Computed values

We ran DFT (r2SCAN) on Y2RhIrGe2 [No. 26] and found that its imaginary part of the interband dielectric function at 3 eV is 14 and its imaginary part of the interband dielectric function at 5 eV is 8.4.
We ran DFT (r2SCAN) on SrRhSn2 [No. 63] and found that its imaginary part of the interband dielectric function at 3 eV is 11 and its imaginary part of the interband dielectric function at 5 eV is 6.4.
We ran DFT (r2SCAN) on TaMoIrPt [Pmmm] and found that its imaginary part of the interband dielectric function at 3 eV is 25 and its imaginary part of the interband dielectric function at 5 eV is 14.
We ran DFT (r2SCAN) on SrRhGe [No. 198] and found that its imaginary part of the interband dielectric function at 0.5 eV is 25, its imaginary part of the interband dielectric function at 0.75 eV is 18, its imaginary part of the interband dielectric function at 1 eV is 14, its imaginary part of the interband dielectric function at 1.25 eV is 17, its imaginary part of the interband dielectric function at 1.5 eV is 19 and its imaginary part of the interband dielectric function at 2 eV is 17.
When La2IrGa7 [P-4m2] is calculated with DFT (r2SCAN), the imaginary part of the interband dielectric function at 3 eV is 15 and the imaginary part of the interband dielectric function at 5 eV is 8.9.
We ran DFT (r2SCAN) on Ti3CAs [No. 63] and found that its imaginary part of the interband dielectric function at 3 eV is 13 and its imaginary part of the interband dielectric function at 5 eV is 11.
When Sc4SiPSe2 [No. 10] is calculated with DFT (r2SCAN), the imaginary part of the interband dielectric function at 0.5 eV is 1.7, the imaginary part of the interband dielectric function at 0.75 eV is 2.7, the imaginary part of the interband dielectric function at 1 eV is 4.4, the imaginary part of the interband dielectric function at 1.25 eV is 8.1, the imaginary part of the interband dielectric function at 1.5 eV is 10 and the imaginary part of the interband dielectric function at 2 eV is 13.
We ran DFT (r2SCAN) on CaAgGa4 [Cmcm] and found that its imaginary part of the interband dielectric function at 0.5 eV is 89, its imaginary part of the interband dielectric function at 0.75 eV is 96, its imaginary part of the interband dielectric function at 1 eV is 82, its imaginary part of the interband dielectric function at 1.25 eV is 58, its imaginary part of the interband dielectric function at 1.5 eV is 40 and its imaginary part of the interband dielectric function at 2 eV is 27.
We ran DFT (r2SCAN) on NbRh5Pt6 [Immm] and found that its imaginary part of the interband dielectric function at 0.5 eV is 216, its imaginary part of the interband dielectric function at 0.75 eV is 120, its imaginary part of the interband dielectric function at 1 eV is 74, its imaginary part of the interband dielectric function at 1.25 eV is 56, its imaginary part of the interband dielectric function at 1.5 eV is 44 and its imaginary part of the interband dielectric function at 2 eV is 32.
We ran DFT (r2SCAN) on V6Mo5Pt [No. 71] and found that its imaginary part of the interband dielectric function at 3 eV is 25 and its imaginary part of the interband dielectric function at 5 eV is 12.
We ran DFT (r2SCAN) on Hf2CuIn [No. 139] and found that its imaginary part of the interband dielectric function at 3 eV is 14 and its imaginary part of the interband dielectric function at 5 eV is 10.
When Co2Pt3Cu [No. 123] is calculated with DFT (r2SCAN), the imaginary part of the interband dielectric function at 0.5 eV is 47, the imaginary part of the interband dielectric function at 0.75 eV is 54, the imaginary part of the interband dielectric function at 1 eV is 40, the imaginary part of the interband dielectric function at 1.25 eV is 35, the imaginary part of the interband dielectric function at 1.5 eV is 36 and the imaginary part of the interband dielectric function at 2 eV is 26.
We ran DFT (r2SCAN) on La2Ni4AgSn3 [No. 115] and found that its imaginary part of the interband dielectric function at 3 eV is 9.0 and its imaginary part of the interband dielectric function at 5 eV is 7.7.
When YPd6P4 [No. 187] is calculated with DFT (r2SCAN), the imaginary part of the interband dielectric function at 0.5 eV is 74, the imaginary part of the interband dielectric function at 0.75 eV is 47, the imaginary part of the interband dielectric function at 1 eV is 42, the imaginary part of the interband dielectric function at 1.25 eV is 28, the imaginary part of the interband dielectric function at 1.5 eV is 18 and the imaginary part of the interband dielectric function at 2 eV is 13.
We ran DFT (r2SCAN) on HfCu3Si2 [No. 12] and found that its imaginary part of the interband dielectric function at 3 eV is 16 and its imaginary part of the interband dielectric function at 5 eV is 9.5.
When Ca2Pt4ZnGa3 [No. 115] is calculated with DFT (r2SCAN), the imaginary part of the interband dielectric function at 0.5 eV is 94, the imaginary part of the interband dielectric function at 0.75 eV is 55, the imaginary part of the interband dielectric function at 1 eV is 41, the imaginary part of the interband dielectric function at 1.25 eV is 30, the imaginary part of the interband dielectric function at 1.5 eV is 25 and the imaginary part of the interband dielectric function at 2 eV is 15.
We ran DFT (r2SCAN) on Rh3In [No. 139] and found that its imaginary part of the interband dielectric function at 0.5 eV is 100, its imaginary part of the interband dielectric function at 0.75 eV is 77, its imaginary part of the interband dielectric function at 1 eV is 65, its imaginary part of the interband dielectric function at 1.25 eV is 55, its imaginary part of the interband dielectric function at 1.5 eV is 47 and its imaginary part of the interband dielectric function at 2 eV is 34.
We ran DFT (r2SCAN) on Mg3TiNi2 [Fd-3m] and found that its imaginary part of the interband dielectric function at 0.5 eV is 50, its imaginary part of the interband dielectric function at 0.75 eV is 36, its imaginary part of the interband dielectric function at 1 eV is 28, its imaginary part of the interband dielectric function at 1.25 eV is 36, its imaginary part of the interband dielectric function at 1.5 eV is 31 and its imaginary part of the interband dielectric function at 2 eV is 28.
When In2S (indium(I) sulfide) [No. 157] is calculated with r2SCAN+rVV10, the imaginary part of the interband dielectric function at 0.5 eV is 41, the imaginary part of the interband dielectric function at 0.75 eV is 50, the imaginary part of the interband dielectric function at 1 eV is 38, the imaginary part of the interband dielectric function at 1.25 eV is 34, the imaginary part of the interband dielectric function at 1.5 eV is 26 and the imaginary part of the interband dielectric function at 2 eV is 24.
We ran DFT (r2SCAN) on Y6C2SeS3 [No. 12] and found that its imaginary part of the interband dielectric function at 0.5 eV is 17, its imaginary part of the interband dielectric function at 0.75 eV is 10, its imaginary part of the interband dielectric function at 1 eV is 9.6, its imaginary part of the interband dielectric function at 1.25 eV is 3.9, its imaginary part of the interband dielectric function at 1.5 eV is 2.5 and its imaginary part of the interband dielectric function at 2 eV is 4.2.
We ran DFT (r2SCAN) on In5Ga4Sn2 [No. 12] and found that its imaginary part of the interband dielectric function at 0.5 eV is 157, its imaginary part of the interband dielectric function at 0.75 eV is 117, its imaginary part of the interband dielectric function at 1 eV is 89, its imaginary part of the interband dielectric function at 1.25 eV is 68, its imaginary part of the interband dielectric function at 1.5 eV is 54 and its imaginary part of the interband dielectric function at 2 eV is 26.
We ran DFT (r2SCAN) on Hf10AuSn7 [No. 162] and found that its imaginary part of the interband dielectric function at 0.5 eV is 70, its imaginary part of the interband dielectric function at 0.75 eV is 37, its imaginary part of the interband dielectric function at 1 eV is 29, its imaginary part of the interband dielectric function at 1.25 eV is 24, its imaginary part of the interband dielectric function at 1.5 eV is 21 and its imaginary part of the interband dielectric function at 2 eV is 17.
When Ta2Ga3Al [No. 12] is calculated with DFT (r2SCAN), the imaginary part of the interband dielectric function at 3 eV is 22 and the imaginary part of the interband dielectric function at 5 eV is 13.
We ran DFT (r2SCAN) on V2NiAu [P4/mmm] and found that its imaginary part of the interband dielectric function at 0.5 eV is 76, its imaginary part of the interband dielectric function at 0.75 eV is 69, its imaginary part of the interband dielectric function at 1 eV is 38, its imaginary part of the interband dielectric function at 1.25 eV is 32, its imaginary part of the interband dielectric function at 1.5 eV is 32 and its imaginary part of the interband dielectric function at 2 eV is 26.
When Fe3Ge [No. 139] is calculated with DFT (r2SCAN), the imaginary part of the interband dielectric function at 0.5 eV is 38, the imaginary part of the interband dielectric function at 0.75 eV is 25, the imaginary part of the interband dielectric function at 1 eV is 18, the imaginary part of the interband dielectric function at 1.25 eV is 18, the imaginary part of the interband dielectric function at 1.5 eV is 22 and the imaginary part of the interband dielectric function at 2 eV is 15.
We ran DFT (r2SCAN) on YSc2Ru3 [No. 123] and found that its imaginary part of the interband dielectric function at 3 eV is 11 and its imaginary part of the interband dielectric function at 5 eV is 11.
When Y4CuTe3 [No. 65] is calculated with r2SCAN+rVV10, the imaginary part of the interband dielectric function at 3 eV is 8.6 and the imaginary part of the interband dielectric function at 5 eV is 10.
We ran DFT (r2SCAN) on Rh2WGa [No. 123] and found that its imaginary part of the interband dielectric function at 0.5 eV is 19, its imaginary part of the interband dielectric function at 0.75 eV is 26, its imaginary part of the interband dielectric function at 1 eV is 31, its imaginary part of the interband dielectric function at 1.25 eV is 32, its imaginary part of the interband dielectric function at 1.5 eV is 33 and its imaginary part of the interband dielectric function at 2 eV is 28.
We ran DFT (r2SCAN) on Zr3NiRhCuAl3 [P-6] and found that its imaginary part of the interband dielectric function at 0.5 eV is 19, its imaginary part of the interband dielectric function at 0.75 eV is 36, its imaginary part of the interband dielectric function at 1 eV is 41, its imaginary part of the interband dielectric function at 1.25 eV is 39, its imaginary part of the interband dielectric function at 1.5 eV is 35 and its imaginary part of the interband dielectric function at 2 eV is 26.
We ran r2SCAN+rVV10 on Sr2LaSe3 [No. 12] and found that its imaginary part of the interband dielectric function at 0.5 eV is 0.53, its imaginary part of the interband dielectric function at 0.75 eV is 0.75, its imaginary part of the interband dielectric function at 1 eV is 0.64, its imaginary part of the interband dielectric function at 1.25 eV is 0.65, its imaginary part of the interband dielectric function at 1.5 eV is 1.2 and its imaginary part of the interband dielectric function at 2 eV is 1.1.
We ran DFT (r2SCAN) on ScRuAs [No. 189] and found that its imaginary part of the interband dielectric function at 3 eV is 20 and its imaginary part of the interband dielectric function at 5 eV is 7.7.
When TiRuO4 [No. 65] is calculated with DFT (r2SCAN), the imaginary part of the interband dielectric function at 3 eV is 7.7 and the imaginary part of the interband dielectric function at 5 eV is 6.2.